| Crystal | Symmetry | Theory | Compression modulus [GPa] |
|---|---|---|---|
| Hf7ZrFe2Ni2As4 | Cm | PET-OMat-S (machine-learned potential) | 143 |
| Ti3MoPt intermetallic | Cmcm | PBEsol | 186 |